the reaction Ni(CO)(N2)(g) → Ni(N2)(g) + CO(g) was studied in ωB97M-V//ωB97X-D3(BJ) (remark: not checked against measurements), where its bond dissociation energy (BDE) at 0 K equals 2.08 eV.